DFT results

compound & space group & system & method & calculated bandgap [eV] & experiment \\
\hline
monoclinic K$_{2}$AgAuS$_{2}$ & C2/m & - & HSE06 hybrid DFT & 3.05 & - \\
orthorhombic Fe$_{2}$CoNiGe$_{8}$ & Immm & (010)-plane biaxial strain: -1.6% & DFT (PBEsol) & 0.00 & - \\
rutile stannic oxide & P4$_{2}$/mnm & - & HSE06 hybrid DFT & 2.84 & band gap = 3.62 eV (300 K) \\
Mn2C & Pnnm & spins parallel & HSE12 & 0.00 & - \\